First-principles data

BaLaHf₂O₆ [P4/mmm] by optPBE-vdW -> density of electronic states g(E) within roughly 0.2 eV on either side of the Fermi level 0.540 states/eV per atom
TaSi [Pnma] by OFR2 -> density of electronic states g(E) within roughly 0.2 eV on either side of the Fermi level 0.505 states/eV per atom